DFT results

* alpha′-FeCo(110), 10.0 Å thin film: DFT (PBE) nearest-neighbor distance averaged over all atoms 2.420 Å, z_max − z_min of the slab's atomic positions 8.087 Å, shortest interatomic contact 2.358 Å
* hafnium niobium carbide HfNbC₂ [P4/mmm], (110) surface plane, 4.5 Å thin film: DFT-LDA (remark: doubtful: it includes the strain energy of another functional's geometry) surface formation energy 2.12 J/m²